HSE06 gives delafossite CuO$_{2}$Y (#166) a lattice parameter a of 3.522 Å, a cell length c of 17.12 Å, a crystal density of 4.997 g cm⁻³ and a mean NN distance of 1.938 Å. When it is measured, a = 3.533, c = 17.136 Å (delafossite).